First-principles data

formula & space group & method & remark & result \\
\hline
rhombohedral Al$_2$MnNiO$_6$ & R3 & r²SCAN+U & - & volume per atom 9.0 A^3/atom \\
rock-salt zirconium carbide & Fm$\bar{3}$m & PBEsol & metallic, and in good metals electrons carry most of the heat & κ$_e$ at 300 K (Wiedemann–Franz, r2SCAN) 40.00 W m⁻¹ K⁻¹; Debye velocity v$_D$ 5.55 km/s; maximum sound velocity over all directions 8.61 km/s; minimum acoustic velocity v$_{min}$ over all propagation directions 4.80 km/s; acoustic impedance Z (polycrystal) 55.9 MRayl; Cahill minimum thermal conductivity κ$_{min}$ at 300 K 1.40 W m⁻¹ K⁻¹ \\